Calculated properties

Within HSE06 on r²SCAN geometries, a Ga atom (bonded to 5 O; to 6 O without the defect; 2.19 Å from the defect) at an O vacancy (charge +2; the missing O was bonded to 1 In and 2 Ga; nearest metals In at 2.1 Å, Ga at 2.2 Å, Ga at 2.3 Å, Ga at 2.7 Å and Ga at 3.2 Å) in amorphous In-Ga oxide (In:Ga = 1:1) (remark: such values missed their lab check; a learned potential made the glass; includes a lasting rearrangement of the glass) is found to have a quadrupole interaction constant C_Q of the ⁷¹Ga nucleus of 20.6 MHz.